Simulation summary

SrMnSeO6 in P312
functional: DFT (PBEsol)
net magnetic moment μ: 0.33 Bohr magnetons per atom

HfMoS2Te2 in P-6m2
functional: rev-vdW-DF2
elastic stiffness constant C44: 10.97 GPa
Poisson's ratio (Voigt–Reuss–Hill average): 0.268